Na2CrF4 (#14) by r2SCAN+U -> absolute difference between majority- and minority-spin VBM energies 4.86 eV, absolute difference between majority- and minority-spin CBM energies 0.02 eV
Pb3PuO6 (#148) by r2SCAN+U -> absolute difference between majority- and minority-spin VBM energies 0.32 eV, absolute difference between majority- and minority-spin CBM energies 0.28 eV
Na3LiMn2O6 (C2/m) by r2SCAN+U -> absolute difference between majority- and minority-spin VBM energies 0.34 eV, absolute difference between majority- and minority-spin CBM energies 0.93 eV
Li2MnOF3 (#76) by r2SCAN+U -> absolute difference between majority- and minority-spin VBM energies 1.33 eV, absolute difference between majority- and minority-spin CBM energies 1.86 eV
Cs2PuCl4F2 (#12) by r2SCAN+U -> absolute difference between majority- and minority-spin VBM energies 0.48 eV, absolute difference between majority- and minority-spin CBM energies 1.26 eV
Cu3Cr(PO4)4 (#6) by r2SCAN+U -> absolute difference between majority- and minority-spin VBM energies 0.08 eV, absolute difference between majority- and minority-spin CBM energies 0.42 eV
Ca3V2O3S4 (#173) by r²SCAN -> absolute difference between majority- and minority-spin VBM energies 0.82 eV, absolute difference between majority- and minority-spin CBM energies 0.44 eV
CaInPuBr6 (#163) by r2SCAN+U -> absolute difference between majority- and minority-spin VBM energies 0.02 eV, absolute difference between majority- and minority-spin CBM energies 1.68 eV